Simulation summary

r2SCAN gives tetragonal Al$_5$P$_4$Sb (#82) (biaxially strained by -4.5% in the (001) plane, cell otherwise fixed) a calculated E$_g$ of 1.37 eV.

GFN1-xTB (tight binding) predicts that trigonal Al$_6$As$_5$Sb (#156) (biaxially strained by -3% in the (0001) plane) has an average volume per atom of 21.4 Å³/atom.

LDA gives rhombohedral Rh$_2$PtNiAl$_4$ (#166) an average volume per atom of 12.9 Å³/atom.

PBEsol gives tetragonal Pb$_2$Ag$_2$SeTeF$_2$ (#99) an average volume per atom of 20.7 Å³/atom.

PBEsol gives tetragonal LuSF (#129) a lowest optical phonon frequency at Γ (imaginary shown as negative) of 81.71 cm^-1.

PBEsol predicts that cubic Ag$_7$Pt (#225) has an average volume per atom of 16.3 Å³/atom.

r2SCAN+D3(BJ) predicts that rhombohedral InSe (strained +1.12% in shear between [1$\bar{1}$00] and [11$\bar{2}$0]) has a lowest optical phonon frequency at Γ (imaginary shown as negative) of 40.42 cm^-1.

PBEsol gives zinc blende InP (#216) (biaxially strained by +1% in the (110) plane) a lowest optical phonon frequency at Γ (imaginary shown as negative) of 287.9 cm^-1.

PET-OMat-S (machine-learned potential) gives orthorhombic W$_2$IrNi (#25) (uniaxial [100] strain of -3%) an energy difference ΔE with respect to the unstrained lattice of 17.64 meV per atom and an applied uniaxial stress (σ > 0 for tension) of -14.00 GPa.

OFR2 predicts that tetragonal Zr$_5$TiSn$_2$ (#139) has a formation energy from the elements of -0.36 eV per atom.

r2SCAN+D3(BJ) predicts that trigonal ZrSn$_2$S$_4$Se$_2$ (#156) (uniaxial [11$\bar{2}$0] strain of +3%) has a lattice constant a of 3.719 Å, a c of 17.87 Å, a crystal density of 4.686 g/cm³, an average nearest-neighbor distance ⟨d$_{NN}$⟩ of 2.584 Å, a shortest Se–X distance (X in the first shell) of 2.662 Å and a longest Se bond length in the first coordination shell of 2.711 Å.

PET-OMAD-S (machine-learned potential) gives tetragonal Ga$_2$Te$_5$ (#87) (uniaxial [001] strain of +2.4%) an average volume per atom of 30.5 Å³/atom.